* thermal ALD of Ni2Si on Ni-terminated δ-Ni2Si(100) (axes b < a < c) from Ni(iPr-dad)2, then Si3H8, doses: 10 Pa for 2 s then 100 Pa for 10 s, with 5 s purges, iPr-dad: 1,4-diisopropyl-1,4-diazabutadiene: a mean-field microkinetic model on rev-vdW-DF2 (worse than guessing on published processes) (remark: this model missed its lab check; growth from the precursor alone may be false; the model has no sink for the precursor's carbon, so any that stays limits growth; saturation is unsure, as dense layers rebuild the surface; self-limited growth, off the film's composition, with solid C favoured) net per-cycle Ni growth at 200 °C 0.18 atoms/nm², net per-cycle Si growth at 200 °C 0.36 atoms/nm²
* thermal ALD of NiSi2 on Si-terminated NiSi2(111) from Ni(CH2CHCH2)2, then SiHCl3, then H2, doses: 10 Pa for 2 s then 100 Pa for 10 s then 100 Pa for 10 s, with 5 s purges: a mean-field microkinetic model on RPBE//rev-vdW-DF2 (worse than guessing on published processes) (remark: this model missed its lab check; growth from the precursor alone may be false; the model has no sink for the precursor's carbon, so any that stays limits growth; saturation is unsure, as dense layers rebuild the surface; no growth of NiSi2, with solid C favoured; that may be false, as this functional puts deposition too far uphill; not yet steady) net per-cycle Ni growth at 100 °C 0.0057 atoms/nm², net per-cycle Si growth at 100 °C 0.00 atoms/nm², net per-cycle Ni growth at 200 °C 0.034 atoms/nm², net per-cycle Si growth at 200 °C 0.00 atoms/nm²
* thermal ALD of NiSi on Ni/Si-terminated NiSi(111) from NiCp2, then SiH3N(CH3)2, doses: 10 Pa for 2 s then 100 Pa for 10 s, with 5 s purges: a mean-field microkinetic model on rev-vdW-DF2 (worse than guessing on published processes) (remark: this model missed its lab check; the model has no sink for the precursor's carbon, so any that stays limits growth; no growth of NiSi, with solid Si3N4 favoured; that may be false, as this functional puts deposition too far uphill; not yet steady) net per-cycle Ni growth at 100 °C 0.00 atoms/nm², net per-cycle Si growth at 100 °C 0.00 atoms/nm²